* Ba$_{2}$CaAlGaP$_{4}$ [Cm]: HSE06 hybrid DFT enthalpy of mixing ΔH$_{mix}$ from the C2/m end members Ba$_{2}$CaAl$_{2}$P$_{4}$ and Ba$_{2}$CaGa$_{2}$P$_{4}$ 0.558 meV/atom